DFT results

| Formula | Symmetry | System | Method | Remark | Result |
|---|---|---|---|---|---|
| amorphous In-Ga-Zn oxide (In:Ga:Zn = 3:1:1) | - | In atom (neighbours O at 2.10, 2.14, 2.20 and 2.28 Å; H at 1.81 Å; nearest metal Zn at 2.92 Å; 1.81 Å from the defect) at interstitial H (charge -1; as H on metal; nearest metals In at 1.8 Å, Ga at 1.9 Å, In at 2.8 Å, In at 3.0 Å and In at 3.2 Å) | r2SCAN ΔSCF | not checked against measurements; a learned potential made the glass; usually not the lowest form at this charge; without the cell's charged background, about 0.2 eV higher per unit of positive charge | In 3d core-level binding energy shift relative to the In average in the defect-free film -0.18 eV |
| amorphous InGaZnO4 (cooled at 3 K/ps) | - | In atom (with a share of the trapped electrons; neighbours O at 2.12, 2.22, 2.27 and 2.28 Å; nearest metal In at 2.82 Å; 4.11 Å from the defect) at interstitial H (charge -1; as a hydroxyl; nearest metals In at 2.3 Å, Ga at 2.5 Å, In at 2.5 Å, Ga at 2.8 Å and Zn at 3.0 Å) | r²SCAN | not checked against measurements; a learned potential made the glass; metals trap two of the electrons, and in HSE06 such forms are almost never as stable as charge +1; without the cell's charged background, about 0.2 eV higher per unit of positive charge; with the core hole its sign may differ | In 1s XPS binding energy shift (initial-state approximation) referenced to the mean of all In sites in the defect-free film -0.15 eV; initial-state indium 1s core-electron binding energy minus that of the same atom without the defect -0.09 eV |
| the Σ17 (223)[1-10] symmetric tilt grain boundary in fcc Ir | - | - | r²SCAN | this method missed its lab check | grain-boundary energy γGB 1.417 J m-2; excess volume per unit interface area 0.20 Å |
| initially bare Si(100), with buckled dimers (p(2×2)), then modified (added HCl: 0.8 per nm²) | - | recoil ejection of Cl from the surface, kick along the outward normal to the Cl atom, which has 1 Cl-Si bond to the surface and is outermost, 1.18 nm² cell at 0 K | r2SCAN molecular dynamics | this method missed its lab check on differences between elements' cohesive energies | threshold recoil energy Eth 4.95 eV; ratio of the threshold recoil energy Tth to the fixed-atom removal energy E_rem 1.21 |
| two-atom system of uncharged B and Mg in free space | - | lowest electronic state found, spin-unrestricted | scalar-relativistic MP2 | unlike r2SCAN's | net number of unpaired electrons at 0.25 Å 1 |
| a free-standing (110) film of 5 cation layers cut from tetragonal (P42/nmc) ZrO2 | - | indexed on a 3.6 × 3.6 × 5.2 Å cell, bare, held to its symmetry | PBEsol on r2SCAN+rVV10 geometries | not checked against measurements; keeps its phase only while its symmetry is held | specific surface energy (mean of both faces) 1.90 J m-2; ΔE vs. bulk monoclinic (P21/c) 706.6 meV per cation; absolute vacuum-level difference between the two surfaces 0.00 eV |
| the reaction CH2CHCH2* → CH2CCH2* + H* on Ru(0001) | - | - | harmonic transition-state theory on r2SCAN+rVV10//rev-vdW-DF2 | the same calculation in rev-vdW-DF2 missed its lab check on barriers | log10 of the forward rate coefficient in s⁻¹ at 200 °C 9.2; log10 of the forward rate coefficient in s⁻¹ at 300 °C 9.9; log10 of the forward rate coefficient in s⁻¹ at 400 °C 10.4; log10(k_rev/s⁻¹) at 300 °C, per site at unit coverages 8.1 |
| ClF₃ on a chlorinated rutile TiO₂(110) slab with 2.6 terminal and 2.6 bridging Cl per square nanometre | - | coverage 0.87 per nm², reacted: split into F2Cl (on Cl) and F (on Ti), 1 Cl-F bond opened | r2SCAN+rVV10 | not checked against measurements; depends on the slab's thickness; other products may be lower | reactive chemisorption energy, gas-phase reference (negative = exothermic) -1.65 eV |
| hydroxylated monoclinic HfO2(-111), with 2.3 terminal OH and 2.3 bridging OH per nm² | - | O atom (in CH3O3S; bonded to S; accepting an H bond from O) of the adsorbed product of the step OH* + MeSO3H → O3SMe* + H2O, coverage 0.76 per nm² | r2SCAN+rVV10 | the product may have lower forms | O-S bond distance 1.45 Å; H···A distance as acceptor A in O–H···A 2.03 Å; z coordinate relative to the highest non-hydrogen atom of the slab without adsorbate 1.2 Å |
| S substituting for Ti at the coincidence interface of C54 TiSi2(001) with Si-terminated 3C-SiC(111) | - | one solute atom per 0.59 nm², matched at 3:7 surface cells, rotated by 10.7°, SiC strained by 1.6% and 1%, with a the shortest axis and c the longest | RPBE | the same calculation in r2SCAN missed its lab check; an idealized interface, with no sites tried inside the SiC | solute-induced change in the work of separation per solute atom in the Rice-Wang model, solute on the TiSi₂ side after fracture (negative = embrittling) -1.71 eV |
| ZnO | P6₃mc | 1/3[1-100](0001) slip, in the glide set, under 2% tensile biaxial strain in the plane | r²SCAN | not checked against measurements | γus (normal relaxation only) 946 mJ/m²; u_max/u_slip on the γ-line, with relaxation only perpendicular to the slip plane 0.5; peak restoring shear stress from the GSFE curve, normal-only relaxation 16.11 GPa; generalized stacking fault energy (GSFE) at the end of the slip path, relaxed only normal to the fault plane 102 mJ/m² |
| amorphous mixed oxide of indium, gallium and zinc in the atomic proportions 1:2:1 | - | O atom (bonded to 2 In and 2 Ga; 3.67 Å from the defect) at an O vacancy (charge 0; the missing O was bonded to 1 In, 1 Ga and 1 Zn; nearest metals Ga at 1.6 Å, Zn at 1.8 Å, In at 2.0 Å, Zn at 3.4 Å and Ga at 3.5 Å) | r²SCAN | not checked against measurements; a learned potential made the glass; with the core hole its sign may differ | O 1s XPS binding energy shift (initial-state approximation) referenced to the mean of all O sites in the defect-free film -0.06 eV; initial-state oxygen 1s core-electron binding energy minus that of the same atom without the defect -0.06 eV |